DFT results

MoF6/Ru(0001), clean surface, coverage 0.99 per nm², reacted: split into MoF5 (on Ru) and F (on Ru), 1 Mo-F bond opened by rev-vdW-DF2 (remark: the same calculation in r2SCAN+rVV10 missed its lab check; other products may be lower) -> reactive adsorption energy relative to the gas-phase molecule (negative = exothermic) -1.97 eV
dried amorphous SiO2, with strained, exposed Si and 1.4 free OH per nm², full inhibitor layer of butanethiol (bound by BuSH → C4H9S* + H*, opening a bond of the surface), 1.45 nm² cell, 0.7 molecules per nm² by r²SCAN+rVV10 (remark: one more molecule would fit; one patch of a glass that a learned potential made; sensitive to the site; the slab has a lower form) -> E_HOMO − E_vac of the slab -6.79 eV, E_LUMO of the slab relative to E_vac -2.00 eV
amorphous multicomponent oxide with In, Ga and Zn cations in a mole ratio of 1:1:4, O atom (neighbours Zn at 1.89 Å (which has 3 O), Zn at 2.05 Å (5 O), Zn at 2.06 Å (4 O), Zn at 2.15 Å (4 O); 2.86 Å from the defect) at an O vacancy (charge 0; the missing O was bonded to 4 Zn; nearest metals Zn at 1.7 Å, Zn at 1.8 Å, Zn at 2.0 Å, Zn at 2.1 Å and Zn at 2.8 Å) by r2SCAN (remark: not checked against measurements; a learned potential made the glass; with the core hole its sign may differ) -> ΔEB(O 1s, initial state) with respect to the pristine-film O average 0.43 eV, O 1s BE shift (initial state only, same atom, defective minus pristine) 0.19 eV
GaN, lead substituting for gallium (Pb_Ga), charge state +1, free-carrier scattering neglected, directionally averaged by r²SCAN + T-matrix and Boltzmann transport (remark: this method missed its lab check on dopants that give free carriers; the defect's scattering is probably a little low) -> n_defect for a 10% reduction in κL at 300 K 3.1e+18 cm^-3, n_defect for a 50% reduction in κL at 300 K 6e+19 cm^-3
hydroxylated monoclinic HfO2(-111), with 2.3 terminal OH and 2.3 bridging OH per nm², surface Hf atom (bonded to 6 O, and to N of the adsorbate; 1.7 Å below the adsorbate-free surface's top heavy atom; one of 2 alike) beside the adsorbed product of the step O-H* + Hf(NEt2)4 → O-Hf(NEt2)3* + HNEt2, coverage 0.76 per nm² by r²SCAN ΔSCF on r²SCAN+rVV10 geometries (remark: its lab check passed, but had no case like this; its calibration, in a metal, may not carry over; the product may have lower forms; less sure for a transition metal in a compound) -> Hf 4f7/2 XPS binding energy referred to the vacuum level of the surface before adsorption and calibrated to a single measured peak 21.35 eV
WC in P-6m2, free-standing 0.97 nm diameter [10-10] nanowire, 36 atoms per repeat, as W18C18 by PBEsol on rescaled r²SCAN geometries (remark: this method missed its lab check on elements' work functions) -> electron work function 4.42 eV
unsupported 5-cation-layer ZrO2 (-111) slab cleaved from the monoclinic P21/c phase, 44 Å² surface cell, 6 H2O added to each of the top and bottom faces by r²SCAN on r²SCAN+rVV10 geometries (remark: not checked against measurements; some molecules are loosely bound and turn easily; sensitive to the arrangement of H) -> vacuum-level difference ΔE_vac between the two sides (absolute value) 0.01 eV
HF-induced splitting of Sn(OH)3-OSn(OH)3 (SnO2 model cluster) at its Sn–O bond under aqueous conditions, no further explicit waters, etchant at 1 mol/L, a path on which the metal first binds the new group by LC-ωPBE-D3(BJ)/SMD//B3LYP-D4 (remark: this method missed its lab check; in ωB97M-V/SMD it lies below a neighboring minimum, so is no barrier from that side; includes the metal's uptake of water; the metal may hold too few waters; forms with a further bridge, which can be much lower, were left out) -> ΔG at 25 °C from the separated reactants to the first transition state (Sn–F bond formation with hydrogen transfer) -1.5 kJ/mol
SiO2 on the Si3N4 substrate in model 2, N atom (bonded to 3 Si at 1.62 to 1.75 Å; 1.6 Å from the defect's centre; 6.2 Å into the amorphous Si3N4 from the interface) at a Si dangling bond (backed by three N) (charge +1; 6.4 Å into the amorphous Si3N4 from the interface) in a stack by r²SCAN ΔSCF on HSE06 geometries (remark: atoms' shifts narrowly missed their lab check; one small model of the interface) -> N 1s binding energy shift with respect to the same atom without the defect 1.17 eV
one Fe atom on free-standing graphene with a divacancy whose 4 rim atoms are replaced by N and O in turn by r²SCAN+rVV10 (remark: not checked against measurements; the atom falls into the opening, which then holds it; leaving the opening costs more) -> energy barrier for passing through the monolayer from the landing site 0.00 eV
a-InGaZnO4 cooled at a rate of 3 × 10¹² K/s, O atom (neighbours Ga at 1.80 Å (which has 4 O), In at 2.08 Å (6 O), In at 2.31 Å (5 O)), no defects, quench #1, broadening = 1 eV, energy calibrated to expt. ZnO peak by r²SCAN with half a core hole (remark: such values missed their lab check; a learned potential made the glass) -> rising-edge energy at 0.25 Mb in the O K-edge absorption spectrum 531.56 eV, O K-edge absorption centroid position in the 528–548 eV window 538.61 eV, position of the 1st of 2 absorption peaks at the O K edge 533.3 eV, hν at the 2nd of 2 O K-edge absorption maxima 537.7 eV
unsupported 5-cation-layer Hf0.5Zr0.5O2 (201) slab cleaved from the antipolar Pbca phase, bare slab with cations ordered in alternating Hf and Zr planes, Miller indices for a 10.0 × 5.2 × 5.1 Å cell by r²SCAN on r²SCAN+rVV10 geometries (remark: not checked against measurements; it may have no barrier to the lower form; only metastable) -> surface energy σ (mean of both faces) 1.62 J/m^2, energy difference E − Em (m: bulk monoclinic P21/c phase) 798.1 meV per cation, vacuum-level difference ΔE_vac between the two sides (absolute value) 0.33 eV